compound; symmetry; theory; DOS near EF (about ±0.2 eV) [states/eV per atom]
vacancy-ordered double perovskite Cs2WCl6; Fm-3m; BLYP; 1.555